Simulation summary

1. Mo3S3Se2Te in Cm, -0.75% biaxial strain in the (001) plane: GFN1-xTB (tight binding) (remark: doubtful: it relaxed to a cell whose proportions differ from the given one's by over 8%) energy relative to the unstrained cell 1.014 meV/atom, mean in-plane stress, positive in tension -1.174 GPa
2. Sc6AlN7 in Immm, +1.6% biaxial strain in the (001) plane: PET-OMAD-S (machine-learned potential) energy relative to the unstrained cell 7.804 meV/atom, mean in-plane stress, positive in tension 7.056 GPa
3. Ti2Pt2S3Se5 in Pm, no. 6, uniaxial [001] strain of +0.75%: HSE06+D3(BJ) energy relative to the unstrained cell 0.104 meV/atom, uniaxial stress, positive in tension 0.311 GPa
4. Sn3O4 in P21/c, no. 14, +3.6% (100) biaxial strain: LDA energy relative to the unstrained cell 19.11 meV/atom, mean in-plane stress, positive in tension 5.143 GPa
5. wurtzite ZnS, +1% (10-10) biaxial strain: PBEsol energy relative to the unstrained cell 1.182 meV/atom, mean in-plane stress, positive in tension 1.380 GPa
6. Ga2AlPAs2 in I-4m2, no. 119, +0.8% (001) biaxial strain: GFN1-xTB (tight binding) energy relative to the unstrained cell 0.812 meV/atom, mean in-plane stress, positive in tension 0.686 GPa
7. 3R-MoS2, +3.6% [1-100]/[0001] shear strain: rVV10 energy relative to the unstrained cell 1.276 meV/atom, shear stress 0.648 GPa
8. Ta4NbW in C2/m, +1.6% biaxial strain in the (010) plane: PET-OMAD-S (machine-learned potential) energy relative to the unstrained cell 5.026 meV/atom, mean in-plane stress, positive in tension 3.082 GPa
9. Sn3Ge8Pb in P3m1, no. 156, -2.25% (11-20) biaxial strain: rVV10 energy relative to the unstrained cell 7.947 meV/atom, mean in-plane stress, positive in tension -1.938 GPa
10. SrBeSbH in P3m1, no. 156, uniaxial [0001] strain of +3%: r2SCAN energy relative to the unstrained cell 3.994 meV/atom, uniaxial stress, positive in tension 2.227 GPa
11. Ta5Ru in C2/m, +1.5% uniaxial strain along [010]: PET-OMat-S (machine-learned potential) energy relative to the unstrained cell 2.252 meV/atom, uniaxial stress, positive in tension 2.746 GPa
12. zinc-blende BeO, -1% (110) biaxial strain: Tersoff (force field) energy relative to the unstrained cell 2.475 meV/atom, mean in-plane stress, positive in tension -5.437 GPa
13. CaCu4In in F-43m, no. 216, uniaxial [001] strain of -0.75%: PET-OMat-S (machine-learned potential) energy relative to the unstrained cell 0.213 meV/atom, uniaxial stress, positive in tension -0.591 GPa
14. Ag2HgSnS4 in I-42m, no. 121, uniaxial [001] strain of +1%: MACE-MPA-0 (machine-learned potential) energy relative to the unstrained cell 0.173 meV/atom, uniaxial stress, positive in tension 0.227 GPa
15. RbMgBi in P4/nmm, no. 129, (110)-plane biaxial strain: -2.25%, cell clamped out of plane: PBEsol energy relative to the unstrained cell 6.044 meV/atom, mean in-plane stress, positive in tension -1.287 GPa
16. Al4CO4 in Cmc21, no. 36, uniaxial [001] strain of +2.25%, laterally clamped: r2SCAN energy relative to the unstrained cell 4.251 meV/atom, uniaxial stress, positive in tension 4.884 GPa
17. KRbLaYTe4 in P2/m, +1.6% biaxial strain in the (001) plane: PBEsol energy relative to the unstrained cell 3.057 meV/atom, mean in-plane stress, positive in tension 0.814 GPa
18. AlVO4 in F-43m, -1% biaxial strain in the (001) plane: LDA energy relative to the unstrained cell 0.907 meV/atom, mean in-plane stress, positive in tension -0.705 GPa
19. ZnIn2TiO6 in R3, no. 146, uniaxial [0001] strain of -1.5%: vdW-DF-cx energy relative to the unstrained cell 1.363 meV/atom, uniaxial stress, positive in tension -2.225 GPa
20. ringwoodite (Mg2SiO4), uniaxial [111] strain of -3%: rigid-ion Morse (force field) energy relative to the unstrained cell 7.398 meV/atom, uniaxial stress, positive in tension -8.057 GPa
21. AlBN2 in R3m, no. 160, +0.75% [1-100]/[0001] shear strain: r2SCAN energy relative to the unstrained cell 0.192 meV/atom, shear stress 0.999 GPa
22. MgBeGe2P4 in I-4, no. 82, (110)-plane biaxial strain: +2%, cell clamped out of plane: PET-OMAD-S (machine-learned potential) energy relative to the unstrained cell 8.644 meV/atom, mean in-plane stress, positive in tension 3.378 GPa
23. ScAlN2 in R-3m, no. 166, uniaxial [11-20] strain of -1.6%: optB88-vdW energy relative to the unstrained cell 3.293 meV/atom, uniaxial stress, positive in tension -6.549 GPa
24. GaAlAsSb in P3m1, no. 156, (0001)-plane biaxial strain: -3.6%, cell clamped out of plane: r²SCAN+D4 energy relative to the unstrained cell 37.18 meV/atom, mean in-plane stress, positive in tension -7.024 GPa